{"formula": "C8H12O2", "sg": "P-1", "xc": "r²SCAN+rVV10", "11 component of the elastic stiffness tensor in Voigt notation [GPa]": 18.1, "12 component of the elastic stiffness tensor in Voigt notation [GPa]": 6.5, "13 component of the elastic stiffness tensor in Voigt notation [GPa]": 9.9, "22 component of the elastic stiffness tensor in Voigt notation [GPa]": 23.7, "23 component of the elastic stiffness tensor in Voigt notation [GPa]": 7.9, "33 component of the elastic stiffness tensor in Voigt notation [GPa]": 20.9}
{"formula": "Fe8Co2Ga", "sg": "C2/m", "xc": "r2SCAN", "44 component of the elastic stiffness tensor in Voigt notation [GPa]": 128, "55 component of the elastic stiffness tensor in Voigt notation [GPa]": 123, "66 component of the elastic stiffness tensor in Voigt notation [GPa]": 131, "15 component of the elastic stiffness tensor in Voigt notation [GPa]": 36.5, "25 component of the elastic stiffness tensor in Voigt notation [GPa]": 4.5, "35 component of the elastic stiffness tensor in Voigt notation [GPa]": -34.1}
{"formula": "S2 Se1 Y4 Zn1", "sg": "P2/m", "xc": "r2SCAN", "44 component of the elastic stiffness tensor in Voigt notation [GPa]": 63.2, "55 component of the elastic stiffness tensor in Voigt notation [GPa]": 62.2, "66 component of the elastic stiffness tensor in Voigt notation [GPa]": 45.5, "15 component of the elastic stiffness tensor in Voigt notation [GPa]": -17.9, "25 component of the elastic stiffness tensor in Voigt notation [GPa]": 25.1, "35 component of the elastic stiffness tensor in Voigt notation [GPa]": -1.1}
{"formula": "Pr5As2O10Cl", "sg": "C2/m", "xc": "r2SCAN", "46 component of the elastic stiffness tensor in Voigt notation [GPa]": 8.0}
{"formula": "Bi4Se5S", "sg": "C2/m", "xc": "r²SCAN+rVV10", "46 component of the elastic stiffness tensor in Voigt notation [GPa]": -9.2}
{"formula": "Bi3NbO7", "sg": "P-1", "xc": "r2SCAN", "45 component of the elastic stiffness tensor in Voigt notation [GPa]": -18.8, "46 component of the elastic stiffness tensor in Voigt notation [GPa]": -1.5, "56 component of the elastic stiffness tensor in Voigt notation [GPa]": 8.5}
{"formula": "Br3 P1 Sr3", "sg": "I4_132", "xc": "r²SCAN+rVV10", "11 component of the elastic stiffness tensor in Voigt notation [GPa]": 57.2, "12 component of the elastic stiffness tensor in Voigt notation [GPa]": 5.9, "44 component of the elastic stiffness tensor in Voigt notation [GPa]": 9.9}
{"formula": "NaVO2(IO3)2·H2O", "sg": "P2_1", "xc": "r²SCAN+rVV10", "11 component of the elastic stiffness tensor in Voigt notation [GPa]": 68.0, "12 component of the elastic stiffness tensor in Voigt notation [GPa]": 23.1, "13 component of the elastic stiffness tensor in Voigt notation [GPa]": 16.1, "22 component of the elastic stiffness tensor in Voigt notation [GPa]": 39.6, "23 component of the elastic stiffness tensor in Voigt notation [GPa]": 30.4, "33 component of the elastic stiffness tensor in Voigt notation [GPa]": 60.2}